DFT results

At the DD-RSH-CAM level, the C<sub>Si</sub> defect in alpha-Si<sub>3</sub>N<sub>4</sub> (6c Wyckoff site, 4 N neighbors, mean distance 1.74 Å) (remark: this charge state isn't settled) shows a nearest-neighbour C–N distance, charge state +2 of 1.34 angstrom, a carbon displacement from the lattice site in the +2 charge state of 0.34 angstrom, a nearest-neighbour C–N distance, charge state +1 of 1.50 angstrom, a carbon displacement from the lattice site in the +1 charge state of 0.10 angstrom, a nearest-neighbour C–N distance, charge state 0 of 1.50 angstrom and a carbon displacement from the lattice site in the 0 charge state of 0.09 angstrom.
At the HSE06 level, the C<sub>In</sub> defect in ordered In<sub>0.125</sub>Al<sub>0.875</sub>N [Cm] (alloy with an ordered atomic arrangement) shows a nearest-neighbour C–N distance, charge state +1 of 1.56 angstrom, a carbon displacement from the lattice site in the +1 charge state of 0.03 angstrom, a nearest-neighbour C–N distance, charge state 0 of 1.47 angstrom, a carbon displacement from the lattice site in the 0 charge state of 0.66 angstrom, a nearest-neighbour C–N distance, charge state -1 of 1.57 angstrom and a carbon displacement from the lattice site in the -1 charge state of 0.95 angstrom.